a-InGaZnO$_{4}$ at a low density of 5.24 g/cm³, In atom (bonded to 5 O at 2.06 to 2.20 Å), defect-free, melt-quenched sample 4
functional: LAK on r2SCAN geometries
remark: such values missed their lab check, which had only other elements; a learned potential made the glass; the sign means little, as η is near 1
quadrupole coupling C_Q of ¹¹⁵In: 146 MHz